First-principles data

Task: estimate the r²SCAN result for Ti3NbGa2 [P4/mmm, #123].
Answer: absorption of a small sphere in water (400 to 700 nm) 13 μm²/μm³ and absorption of a small sphere in water (700 to 1350 nm) 4.3 μm²/μm³

Task: estimate the r²SCAN result for Lu3PO3 [C2/m, #12].
Answer: formation energy -3.16 eV per atom